Computed values

With LAK, we obtain for C3 Nb5 Ta1 (Cm) a calculated band gap E_g of 0.0 eV.
Calculations on Al1 Cd2 Zn3 (R-3m) (lattice fixed to that of Mg₂Zn₃Al) with r²SCAN+D3(BJ) yield a calculated band gap E_g of 0.0 eV.